{"compound": "NO on Mo(110) with 8.9 preadsorbed Cl atoms per nm²", "system": "periodic surface cell of 1.12 square nanometres", "method": "rev-vdW-DF2", "smallest bond length between N of the adsorbate and Mo of the surface [Å]": 2.02, "smallest bond length between O of the adsorbate and Mo of the surface [Å]": 2.10, "r(N–O) within the adsorbate [Å]": 1.42}